DFT results

formula & symmetry & functional & average QTAIM charge of Mn [e] & average QTAIM charge of I [e] & average QTAIM charge of Br [e] & average QTAIM charge of F [e] \\
\hline
Mn$_{2}$IBr$_{2}$F & P3m1, #156 & r²SCAN+U+rVV10 & 1.38 & -0.56 & -0.68 & -0.86 \\